HSE06 on r2SCAN+rVV10 geometries gives an isolated slab with 6 metal-atom layers built from bulk P21/c ZrO2 in the (010) orientation (with 1 H2O taken up on each face per 27 Å² cell) (remark: the same calculation in r2SCAN+rVV10 missed its lab check) a surface energy (mean of both faces, relative to the crystal and free H2O at 0 K) of 0.62 J/m2 and an energy change from the bare film (per H2O taken up, negative if favorable) of -1.135 eV.
r2SCAN on r2SCAN+rVV10 geometries predicts that a free-standing HfO2 slab (parent phase: tetragonal P42/nmc, orientation: (001), cation layers: 8) (indexed on a 3.6 × 3.6 × 5.2 Å cell, with 2 H2O taken up on each face per 25 Å² cell) (remark: the same calculation in r2SCAN+rVV10 missed its lab check; it may have no barrier to the lower form; only metastable) has a surface energy (mean of both faces, relative to the crystal and free H2O at 0 K) of 0.17 J/m2 and an energy change from the bare film (per H2O taken up, negative if favorable) of -1.046 eV.
one-shot HSE06 on r2SCAN+rVV10 orbitals and geometries gives an unsupported 6-cation-layer slab model of the rutile (P42/mnm) SnO2 (100) surface (at +2% biaxial strain, bare) (remark: not checked against measurements) a surface energy (mean of both faces, relative to the equally strained crystal) of 1.35 J/m2, an energy relative to the bulk rutile (P42/mnm) phase without strain of 480.7 meV per cation and an energy of the equally strained crystal that it was cut from relative to the bulk rutile (P42/mnm) phase without strain of 36.3 meV per cation.
LDA on r2SCAN+rVV10 geometries gives a free-standing (111) film of 5 cation layers cut from monoclinic (P21/c) Hf0.5Zr0.5O2 (Hf and Zr in alternate planes, with 1 HF taken up on each face per 49 Å² cell) (remark: not checked against measurements) a surface energy (mean of both faces, relative to the crystal and free HF at 0 K) of 0.77 J/m2, an energy relative to the bulk monoclinic (P21/c) phase and free HF at 0 K of 235.9 meV per cation and an energy change from the bare film (per HF taken up, negative if favorable) of -2.468 eV.